1. KCu2SbSe4 (space group I-42m, tetragonal): DFT (PBEsol) lowest zone-center optical phonon frequency (negative if imaginary) -25.23 cm-1